{"compound": "Li2RbSe4Ta", "space_group": "#40", "method": "r2SCAN+rVV10", "atomic volume [Å³/atom]": 29}
{"compound": "InNb3", "space_group": "#123", "method": "DFT (r2SCAN)", "electron occupation of the 4d subshell per niobium atom": 4.2, "occupied Nb 4d band centre relative to E_F [eV]": -1.82, "electron occupation of the 5s subshell per indium atom": 1.0, "occupied In 5s band centre relative to E_F [eV]": -6.62, "electron occupation of the 5p subshell per indium atom": 2.4, "occupied In 5p band centre relative to E_F [eV]": -2.62}
{"compound": "TlH4Cl", "space_group": "C2/m", "method": "r2SCAN+rVV10", "CB effective mass m_n* within the layers [m0]": 0.57, "electron density-of-states effective mass [m0]": 1.2, "N_c at 300 K [cm^-3]": 3.1e+19, "CB1–CB2 separation [eV]": 0.31, "effective mass of holes [m0]": 0.53, "m_h* (∥ layers) [m0]": 0.35}
{"compound": "LaMg8", "space_group": "#139", "method": "DFT (r2SCAN)", "ratio of absorption cross-section to particle volume for a small sphere suspended in water at wavelengths of 400 to 700 nm [μm²/μm³]": 13, "ratio of absorption cross-section to particle volume for a small sphere suspended in water at wavelengths of 700 to 1350 nm [μm²/μm³]": 2.8}
{"compound": "AsCeNSn", "space_group": "#166", "method": "r2SCAN+rVV10", "electron density-of-states effective mass [m0]": 17, "N_c at 300 K [cm^-3]": 1.8e+21, "CB1–CB2 separation [eV]": 0.07, "effective mass of holes [m0]": 1.5, "hole density-of-states effective mass [m0]": 1.8, "effective valence band density of states (300 K) [cm^-3]": 6.2e+19}
{"compound": "AuFeLa3", "space_group": "#12", "method": "DFT (r2SCAN)", "average Bader volume of La [Å^3]": 28.9, "average Bader volume of Fe [Å^3]": 23.3, "average Bader volume of Au [Å^3]": 34.4}
{"compound": "CsCl-type TlTm", "method": "DFT (r2SCAN)", "shear elastic modulus [GPa]": 18.8, "E [GPa]": 51.2, "Poisson ratio": 0.36, "D_calc [g cm⁻³]": 12, "incompressibility K [GPa]": 63.1, "universal anisotropic index": 3.0}
{"compound": "Br6HoInPb", "space_group": "#163", "method": "r2SCAN+rVV10", "formation energy [eV/atom]": -1.4}
{"compound": "IrZr", "space_group": "#11", "method": "DFT (r2SCAN)", "real part of the dielectric constant at a wavelength of 633 nm": 2.1, "imaginary part of the relative permittivity at 633 nm": 23}
{"compound": "CsErTe3Zn", "space_group": "#63", "method": "r2SCAN+rVV10", "⟨q_Bader⟩(Cs) [e]": 0.78, "⟨q_Bader⟩(Er) [e]": 1.80, "⟨q_Bader⟩(Zn) [e]": 0.53, "⟨q_Bader⟩(Te) [e]": -1.04}
{"compound": "CdLi4Sn2Zn", "space_group": "#115", "method": "DFT (r2SCAN)", "N(E_F) including spin-orbit coupling [per eV per atom]": 0.02}
{"compound": "BiN2F3", "space_group": "P21/m", "method": "r2SCAN+rVV10", "electron occupation of the 6s subshell per bismuth atom": 1.8, "occupied Bi 6s band center relative to the valence band maximum [eV]": -6.71, "electron occupation of the 6p subshell per bismuth atom": 1.0, "occupied Bi 6p band center relative to the valence band maximum [eV]": -3.34, "electron occupation of the 2p subshell per nitrogen atom": 3.0, "occupied N 2p band center relative to the valence band maximum [eV]": -4.07}
{"compound": "BaBiCuSe3", "space_group": "#11", "method": "r2SCAN+rVV10", "electron effective mass along b [m0]": 0.16, "conduction-band effective mass at 5° from the a axis [m0]": 0.46, "electron mass 5° off the ab-plane normal [m0]": 8.2}
{"compound": "As2ClLu5O10", "space_group": "#12", "method": "DFT (r2SCAN)", "electron density-of-states effective mass [m0]": 1.9, "N_c at 300 K [cm^-3]": 6.7e+19, "CB1–CB2 separation [eV]": 0.53, "effective mass of holes [m0]": 3.2, "hole density-of-states effective mass [m0]": 6.1, "effective valence band density of states (300 K) [cm^-3]": 3.8e+20}
{"compound": "BiO3Sc", "space_group": "#62", "method": "r2SCAN shifted to the HSE06 gap", "optical absorption edge at 1 μm⁻¹ (direct transitions only) [eV]": 4.10, "calculated absorption onset relative to the band gap [eV]": 0.09, "optical absorption edge at 10 μm⁻¹ (direct transitions only) [eV]": 4.43, "direct-transition absorption coefficient α(589 nm) [per μm]": 0.00, "ideal solar cell efficiency for a 0.5 μm thick absorber with direct absorption only [%]": 0.0}
{"compound": "AlNdPt", "space_group": "#62", "method": "DFT (r2SCAN)", "hyperbolic bandwidth [eV]": 0.00, "⟨ε_2^inter⟩ (800–2500 nm)": 45}
{"compound": "Li2MgTi9O20", "space_group": "Pm", "method": "DFT (r2SCAN)", "average Bader volume of Li [Å^3]": 3.0, "average Bader volume of Mg [Å^3]": 4.7, "average Bader volume of Ti [Å^3]": 7.0, "average Bader volume of O [Å^3]": 14.3}
{"compound": "Ca2Ag3Zn5", "space_group": "P-4m2", "method": "DFT (r2SCAN)", "ratio of absorption cross-section to particle volume for a small sphere suspended in water at wavelengths of 400 to 700 nm [μm²/μm³]": 24, "ratio of absorption cross-section to particle volume for a small sphere suspended in water at wavelengths of 700 to 1350 nm [μm²/μm³]": 2.4}
{"compound": "Cu2NiF5", "space_group": "Cmcm", "method": "r2SCAN+U", "11 component of the elastic stiffness tensor in Voigt notation [GPa]": 171, "12 component of the elastic stiffness tensor in Voigt notation [GPa]": 48.7, "13 component of the elastic stiffness tensor in Voigt notation [GPa]": 58.0, "22 component of the elastic stiffness tensor in Voigt notation [GPa]": 89.4, "23 component of the elastic stiffness tensor in Voigt notation [GPa]": 58.6, "33 component of the elastic stiffness tensor in Voigt notation [GPa]": 119}
{"compound": "MnSO4·4H2O", "space_group": "P21/c", "method": "r2SCAN+U+rVV10", "closest H–O contact distance [Å]": 0.97, "closest S–O contact distance [Å]": 1.47, "closest Mn–O contact distance [Å]": 2.15}
{"compound": "BaIrLa", "space_group": "#164", "method": "r2SCAN+rVV10", "interband ε_2 at 3 eV": 9.6, "interband ε_2 at 5 eV": 6.1}
{"compound": "Au2Ca3Pt7", "space_group": "#166", "method": "DFT (r2SCAN)", "ratio of absorption cross-section to particle volume for a small sphere suspended in water at wavelengths of 400 to 700 nm [μm²/μm³]": 18, "ratio of absorption cross-section to particle volume for a small sphere suspended in water at wavelengths of 700 to 1350 nm [μm²/μm³]": 4.0}
{"compound": "Y8Ge5P", "space_group": "I-4", "method": "DFT (r2SCAN)", "L*": 72, "redness (a*)": 0.00, "CIELAB b* (+ yellow, − blue)": 5, "C* (CIELAB color)": 5}
{"compound": "Al4GaMg", "space_group": "#65", "method": "DFT (r2SCAN)", "real part of the dielectric constant at a wavelength of 633 nm": -47, "imaginary part of the relative permittivity at 633 nm": 37}
{"compound": "NiPd4Rh", "space_group": "#12", "method": "DFT (r2SCAN)", "ω_p [eV]": 5.74, "rms Fermi velocity ⟨v_F²⟩^(1/2) [×10⁵ m/s]": 4.49, "resistivity–mean free path product (ρλ) [×10⁻¹⁶ Ω m²]": 8.19, "minimum plasma frequency [eV]": 5.03, "maximum plasma frequency [eV]": 6.51, "ρ_0λ along the best axis [×10⁻¹⁶ Ω m²]": 5.96}
{"compound": "YNb3(PO4)6", "space_group": "R3", "method": "DFT (r2SCAN)", "electron occupation of the 4d subshell per yttrium atom": 1.1, "occupied Y 4d band center relative to the valence band maximum [eV]": -3.04, "electron occupation of the 4d subshell per niobium atom": 2.5, "occupied Nb 4d band center relative to the valence band maximum [eV]": -4.52, "electron occupation of the 3p subshell per phosphorus atom": 1.0, "occupied P 3p band center relative to the valence band maximum [eV]": -4.99}
{"compound": "AlCuLu", "space_group": "#189", "method": "DFT (r2SCAN)", "bare intraband plasma frequency ħω_p [eV]": 4.43, "minimum Drude plasma frequency over polarization directions [eV]": 4.07, "position of the lowest plasmon resonance [eV]": 15.01, "LSPR quality factor −ε′/ε″ (λ = 633 nm)": 0.14, "α_s (opaque sample) [%]": 40, "light transmittance τ_v of a 10 nm layer [%]": 25}
{"compound": "As2CaHfO8", "space_group": "#12", "method": "DFT (r2SCAN)", "formation energy [eV/atom]": -2.4}
{"compound": "Pt7Si2Ti", "space_group": "#139", "method": "DFT (r2SCAN)", "bulk modulus [GPa]": 241}
{"compound": "C21H40N8O11", "space_group": "#1", "method": "DFT (r2SCAN)", "electronic band gap at the r2SCAN level without SOC [eV]": 4.78}
{"compound": "Ag2Cl6CuMg", "space_group": "#1", "method": "DFT (r2SCAN)", "net magnetic moment μ [μ_B/atom]": 0.0}
{"compound": "BLa2PdPt6", "space_group": "#166", "method": "DFT (r2SCAN)", "5d-projected local density of states at the Fermi level per eV per lanthanum atom": 0.37, "4f-projected local density of states at the Fermi level per eV per lanthanum atom": 0.049, "4d-projected local density of states at the Fermi level per eV per palladium atom": 1.00, "5d-projected local density of states at the Fermi level per eV per platinum atom": 0.58, "2p-projected local density of states at the Fermi level per eV per boron atom": 0.49}